Simulation summary

a-In-Ga-O (cation ratio In:Ga = 1:1), O atom (of a hydroxyl; neighbours Ga at 1.98 Å (which has 5 O), In at 2.03 Å (4 O); H at 0.990 Å; 0.99 Å from the defect) at interstitial H (charge +1; as a hydroxyl; nearest metals In at 2.4 Å, Ga at 2.4 Å, Ga at 2.5 Å, In at 2.6 Å and In at 3.8 Å), 1 eV broadening, energy scale calibrated to ZnO's measured peak
functional: r²SCAN with half a core hole
remark: such values missed their lab check; a learned potential made the glass
rising-edge energy at 0.25 Mb in the O K-edge absorption spectrum: 532.59 eV
O K-edge absorption centroid position in the 528–548 eV window: 540.45 eV
photon energy of the 1st of 4 absorption maxima at the oxygen K edge: 533.6 eV
position of the 2nd of 4 oxygen K-edge absorption peaks: 538.4 eV
O K-edge absorption peak energy (3rd of 4 peaks): 540.4 eV
E_peak (O K-edge XAS, peak 4 of 4): 544.5 eV

InP, complex formed by C incorporated on the P sublattice and C incorporated on the P sublattice, charge +1, spin 1/2, about Cs symmetry, nucleus: P with 4 In at 2.54 to 2.60 Å, 2.56 Å from the atom with the most spin, mean of 2 alike
functional: r²SCAN on HSE06 geometries
remark: this charge is never the stable one; the isotropic part lacks core polarization
isotropic component of the phosphorus-31 hyperfine tensor: 75.7 MHz
³¹P dipolar HFC A_dip (A∥ = A_iso + 2A_dip): 15.5 MHz

germanium-doped α-Ga2O3, R-3c, with Ge substituting for 1.56% of the Ga atoms (6.5×10²⁰ /cm³), periodic array of neutral dopants, at the undoped r2SCAN lattice, no spin-orbit coupling
functional: r²SCAN
remark: not checked against measurements
doping-induced valence band edge shift (aligned at the host cores): -0.019 eV
spectral weight P_Km(k) of the valence band edge state: 98 %
Ge character of the VBM: 0.0 %
CBM shift upon doping, with host-core alignment: -0.075 eV
spectral weight P_Km(k) of the conduction band edge state: 99 %
CBM weight on Ge: 2.0 %

(101)-oriented alpha-cristobalite SiO2 with 4.9 Q3 Si-OH surface sites per nm², band of the bend of OH bonded to Si (mixed with the Si-O stretch of OH bonded to Si; motion of the slab's own bonds; one mode per cell) at the reacting site after the step Hf-O-H* + SiMe3(NMe2) → Hf-O-SiMe3* + HNMe2 (earlier: HfCl4 binds at O-H and loses Cl as HCl, then H2O replaces the grafted group's Cl with OH, releasing HCl (three times)), 1.6 nm² cell
functional: r²SCAN+rVV10
remark: such values missed their lab check in r2SCAN+rVV10; the product may have lower forms
harm. freq.: 1029 cm^-1

the aqueous cleavage of the Ti-O bond of Ti(OH)3-OTi(OH)3 (a cluster model of TiO2) by OH⁻, 4 further explicit waters, etchant at 1 mol/L, hydrolysis
functional: PBE0-D3(BJ)/SMD//B3LYP-D4
remark: this method missed its lab check; the change with temperature is unreliable; the metal has fewer neighbors than in many solids, so may react far more easily than its film; the metal may hold too few waters; ωB97M-V's barriers on metals are below measured ones; forms with a further bridge, which can be much lower, were left out
common logarithm of the transition-state theory (TST) rate per bond per second in 1 molar etchant at 80 °C: 6.3

a-In-Ga-O (cation ratio In:Ga = 2:1), In atom (bonded to 5 O; 3.22 Å from the defect) at an O vacancy (charge 0; the missing O was bonded to 3 In; nearest metals In at 1.7 Å, In at 2.0 Å, In at 2.2 Å, In at 3.2 Å and In at 3.3 Å)
functional: r²SCAN
remark: not checked against measurements; a learned potential made the glass; with the core hole its sign may differ
initial-state In 1s core-level binding energy shift relative to the In average in the defect-free film: 0.34 eV
In 1s binding energy shift in the initial-state approximation, relative to the same atom without the defect: 0.11 eV

pristine Ta(110), ordered monolayer of the alkyne C20H38 (R-C≡CH → RCC* + ½ H2, R = octadecyl), 3.72 molecules per nm², 2 per cell
functional: rev-vdW-DF2
gauche defect count of the molecular tails: 0 per cell
avg. no. of bonds to substrate: 6 per molecule
average C–Ta bond length (molecule–surface): 2.24 Å

Cu deposited on Cu(111) by thermal ALD, precursor Cu(hfac)(cod), co-reactant HCOOH, doses: 10 Pa for 2 s then 100 Pa for 10 s, with 5 s purges, cod: 1,5-cyclooctadiene, hfac: hexafluoroacetylacetonate
functional: a mean-field microkinetic model on rev-vdW-DF2 (worse than guessing on published processes)
remark: this model missed its lab check; the precursor already loosens a ligand as it lands; the model has no sink for the precursor's carbon, so any that stays limits growth; no sign that the precursor is stable; the precursor may go on decomposing, so the real window may end far lower; the film may be impure; the window has gaps
upper bound of the ALD temperature window, 50–400 °C scan: 400 °C

Ba/Ta co-substituted Pca2₁ Hf0.5Zr0.5O2 (Ba on 3.12% of cation sites, Ta on 6.25% of cation sites), stress-free, one quasi-random Zr15Hf14Ta2BaO64 cell, single domain, axis 1 the long one and 3 along the polarization as counted from fluorite
functional: r²SCAN+rVV10
clamped-ion contribution to the piezoelectric constant e33: 0.64 C m⁻²
relaxed-ion minus clamped-ion piezoelectric constant e33: -2.22 C m⁻²
clamped-ion elastic constant C33: 429 GPa

amorphous In-Ga-Zn-O (In:Ga:Zn = 2:1:3), O atom (bonded to 1 In and 3 Zn at 1.93 to 2.20 Å), defect-free, quenched sample 7
functional: HSE06 on r²SCAN geometries
remark: such values missed their lab check; a learned potential made the glass
nuclear quadrupole coupling constant C_Q of ¹⁷O: -1.75 MHz

freestanding (111) film of cubic-phase CeO2 (fluorite, space group Fm-3m) with a thickness of 6 cation layers, 1×2 cell, bare, doped with 2 Y for Ce and 1 O vacancy per 102 Å² cell, dopants in the outermost cation layer
functional: r²SCAN+rVV10
remark: not checked against measurements; the k-mesh can miss a band edge
ionization energy (IE) on the side nearer the dopant atoms: 6.20 eV
ionization energy at the surface far from the dopants: 6.51 eV
χ (dopant-side surface): 4.18 eV
E_EA at the face opposite the dopant side: 4.49 eV
computed VBM–CBM gap (counting any surface states): 2.0 eV

aqueous cleavage of the Si-As bond of SiF3-AsH2 (a cluster model of arsenic-doped silicon) by HF, 3 further explicit waters, etchant at 1 mol/L, associative path
functional: r²SCAN-D4/SMD//B3LYP-D4
remark: this method missed its lab check; the change with temperature is unreliable
common logarithm of the transition-state theory (TST) rate per bond per second in 1 molar etchant at 80 °C: 5.4

TiN(001)/a-SiO2/TiN(001) stack with 1.7 extra O atoms per nm², Si atom (bonded to 4 O at 1.58 to 1.69 Å; bonded to the added O; 2.8 Å into the amorphous SiO2 from the electrode's outer plane) at interstitial O (1.8 Å into the amorphous SiO2 from the electrode's outer plane) in a stack
functional: r²SCAN
remark: one small model of the interface
topological (Bader) charge of Si in the ground state: 3.35 e
increase in electron population on the core-hole atom from states within about 1 eV of the Fermi energy: 0.01

cubic AlSb (space group F-43m), primary knock-on antimony atom, bonded to 4 Al, 144-atom cell at 0 K, kicked along [1 0.08 0.09], 55° from pointing at a bonded neighbour, on a line that passes 1.6 Å from the Al atom 4.9 Å ahead
functional: r²SCAN molecular dynamics
remark: not checked against measurements; from the kinematics of one head-on collision with a free atom
minimum incident H ion energy to transfer the threshold displacement energy (any surviving defect): 421 eV
minimum incident He ion energy to transfer the threshold displacement energy (any surviving defect): 111 eV
minimum incident B ion energy to transfer the threshold displacement energy (any surviving defect): 45.7 eV
minimum incident F ion energy to transfer the threshold displacement energy (any surviving defect): 29.3 eV
minimum incident Ar ion energy to transfer the threshold displacement energy (any surviving defect): 18.4 eV
minimum incident As ion energy to transfer the threshold displacement energy (any surviving defect): 14.5 eV

dissociation of adsorbed CH3CH(CH3)OH into adsorbed CH3C(CH3)OH and H on F-precovered Mo(110) (10.7 F atoms per nm²), 1.12 nm² cell
functional: rev-vdW-DF2
remark: this method missed its lab check on clean surfaces' barriers; the layer has a lower arrangement that the search missed; the barrier may be too high, as the path starts above the reactants' lowest state; the barrier may be too low, as DFT didn't follow the whole path
E_a from the adsorbed reactant: 1.62 eV

180° DW on (010) in o-Hf0.944Y0.028Nb0.028O2 (Pca21), with the tetragonal pattern kept and the polar layers in register, one random arrangement of 216 sites
functional: r²SCAN+rVV10
remark: not checked against measurements; its three steps pass no Nb
average one-step migration barrier of a flat domain wall, O confined to its cation tetrahedron: 74 mJ/m²

a-Ga-Zn-O (cation ratio Ga:Zn = 1:1), Zn atom (bonded to 4 O at 1.91 to 2.01 Å), defect-free, quenched sample 3
functional: r²SCAN
remark: such values missed their lab check; a learned potential made the glass
QCC C_Q for Zn-67: -12.8 MHz
η (EFG): 0.35

V_Ga near the interface of SiO2 on the polar faces of Al0.25Ga0.75N, 3.9 Å into the Al0.25Ga0.75N from interface 2, the N face, (000-1), of Al0.25Ga0.75N against SiO2, at a site bonded to 4 N
functional: HISS
remark: one site in one model; a metastable level in HSE06; the defect moves or rebonds away from this site; a broken-symmetry spin state; the same calculation in HSE06 missed its lab check
thermodynamic charge transition level ε(+2/+1) referenced to the Al0.25Ga0.75N valence band maximum: 1.81 eV

reaction of adsorbed Ta(CH3O)2(NH2) with adsorbed H to form adsorbed Ta(CH3O)(NH2) and CH3OH on the N-terminated (10-11) surface of ε-TaN
functional: RPBE//rev-vdW-DF2
remark: probably too high; only an estimate, as no saddle converged
activation energy relative to the separately adsorbed reactants: 1.57 eV

the reaction BH* → B* + H* on Pt(111)
functional: RPBE//rev-vdW-DF2
remark: not checked against measurements
reaction energy with each species adsorbed separately: 0.46 eV

Si, complex formed by Ge on a lattice site and Pt on a lattice site, net spin 0 μB at charge +2 and 1 μB at charge +1
functional: HISS
remark: the pair isn't bound at some charges; such barriers missed their lab check, and real ones can be far lower
E_b (Marcus), electron capture, q = +2: 1.95 eV
classical thermal barrier for hole capture from the 1D configuration-coordinate model, starting charge state +1: 0.00 eV
nonradiative hole capture barrier in the Marcus approximation, charge state +1 before capture: 0.00 eV

oxidative attack of H2O2 on the Si–Si bond of Si(SiH3)(OH)2–SiH3 (a cluster representing silicon) in water, no further explicit waters, etchant at 1 mol/L, one-step oxidation
functional: PBE0-D3(BJ)/SMD//B3LYP-D4
remark: this method missed its lab check
activation free energy at 25 °C (largest rise from the reactants or any earlier minimum): 113.9 kJ mol⁻¹
common logarithm of the transition-state theory (TST) rate per bond per second in 1 molar etchant at 25 °C: -7.2

β-Si3N4 (space group P63/m), Mg on Si's site next to interstitial H, net spin 1 μB at charge 0 and 0 μB at charge -1, in a metastable form at charge 0
functional: HISS + one-dimensional multiphonon theory with HSE06 coupling
remark: from an extrapolated curve; near or past the s-wave limit, so it only shows fast capture; such values missed their lab check badly, and real capture can be far faster
hole capture cross-section σ_p at 300 K via direct multiphonon emission, defect charge q = -1 before capture: 3.2e-12 cm²

reactant-side complex in the gas-phase protolytic ligand exchange ReF6 + (CH3)3CNH2 → Re((CH3)3CNH)F5 + HF, doublet
functional: r²SCAN-D4//ωB97X-D3(BJ)
remark: not checked against measurements; strong spin-orbit coupling is left out
H(298 K) − ΣH(free reactants, 298 K): -72.7 kJ mol⁻¹

amorphous In-Ga-Zn-O (In:Ga:Zn = 1:2:1), Ga atom (bonded to 4 O; 2.88 Å from the defect) at interstitial H (charge -1; as a hydroxyl; nearest metals Ga at 2.2 Å, Zn at 2.4 Å, Zn at 2.5 Å, Ga at 2.5 Å and Zn at 2.6 Å)
functional: r²SCAN
remark: such values missed their lab check; a learned potential made the glass; metals trap two of the electrons, and in HSE06 such forms are almost never as stable as charge +1; includes a lasting rearrangement of the glass
C_Q (e²qQ/h) of ⁷¹Ga: 20.6 MHz
η (EFG): 0.53

H-decorated As vacancy near the Al2O3 interface on the As-terminated GaAs(001) surface, 0.7 Å into the GaAs from interface 1, the upper As-terminated (001) face of GaAs against Al2O3
functional: r²SCAN
remark: one site in one model; a metastable level in HSE06; the glass itself may hold the carrier; its depth differs with its charge; the same calculation in HSE06 missed its lab check
thermodynamic charge transition level ε(+2/+1) referenced to the GaAs valence band maximum: 0.34 eV

the gas-phase reaction CH3CH2NH2 → CH2NH2 + CH3
functional: RPBE//PBE0-D3(BJ)
remark: not checked against measurements
298 K enthalpy of reaction: 303.7 kJ mol⁻¹

hexagonal GeO2, Y incorporated on the Ge sublattice, charge 0, spin 1/2, about C1 symmetry, nucleus: O with 1 Ge at 1.81 Å and 1 Y at 2.48 Å, with the most spin
functional: HSE06
remark: a lower, rearranged state exists
a_iso(¹⁷O): -45.0 MHz
A_dip(¹⁷O) (A∥ = A_iso + 2A_dip): -135 MHz
eQV_zz/h at the ¹⁷O nucleus: -14.2 MHz
quadrupole asymmetry parameter: 0.81
net spin within the atom's Voronoi cell: 0.925 electrons
atomic s spin population ρ_s (PAW sphere): 0.012 electrons

hydroxylated monoclinic HfO2(001), with 7.6 bridging OH per nm², N atom (in C11H24N3Zr; bonded to H, 2 C and Zr; donating an H bond to O) of reacted ZrCp(NMe2)3 (turned into C11H24N3Zr (with H from the slab, on Hf and O)), coverage 0.95 per nm²
functional: r²SCAN on r²SCAN+rVV10 geometries
remark: other products may be lower
Q_Bader of N (ground state): -1.21 e
Bader charge of N with the core hole (hole charge included): -1.19 e
adsorbate Bader electron gain in the core-hole state (overstates charge transfer): 0.15

second intermediate in the aqueous cleavage of the Hf-N bond of HfF3-NH2 (a cluster model of the oxidised surface of a nitride of Hf) by HF2⁻, 3 further explicit waters, etchant at 1 mol/L, a path on which the metal first binds the new group; at this point: with the bond whole and a new group other than water on the metal
functional: ωB97M-V/SMD//B3LYP-D4
Wiberg bond order between the central Hf and the leaving N: 0.36
IAO partial charge of the central Hf: 1.88 e
intrinsic atomic orbital (IAO) charge of the departing nitrogen: -0.81 e

Si0.5Ge0.5(100)-(2×1), with one Cl on each dimer atom, Ga atom (in C2H6Ga; bonded to 2 C, and to 2 Cl of the surface) of reacted GaMe3 (split into C2H6ClGa (with Cl from the slab, on Cl) and CH3 (on Ge)), coverage 0.82 per nm²
functional: r²SCAN ΔSCF on r²SCAN+rVV10 geometries
remark: not checked against measurements; one random arrangement of the alloy; other products may be lower
Ga 2p3/2 binding energy minus that of Ga bonded to 3 C in gaseous trimethylgallium: -0.15 eV
ground-state (initial-state) contribution to the Ga 2p3/2 binding-energy shift relative to Ga bonded to 3 C in gaseous GaMe3: 1.46 eV
final-state part of the Ga 2p3/2 CLS vs. Ga bonded to 3 C in gas-phase trimethylgallium: -1.61 eV

first transition state in the aqueous oxidation of the Si-Ge bond of Si(OH)2-Ge on an edge of a ten-atom cage cut from silicon and capped with H, as on a (100) face, with Si elsewhere (a cluster model of SiGe) by peracetic acid, 3 further explicit waters, etchant at 1 mol/L, multistep oxidation; at this point: Si-O forms and H transfer
functional: ωB97M-V/SMD//B3LYP-D4
Wiberg bond order between the central Si and the leaving Ge: 0.81
IAO partial charge of the central Si: 1.20 e
intrinsic atomic orbital (IAO) charge of the departing germanium: -0.22 e
WBI(Si–O, forming): 0.23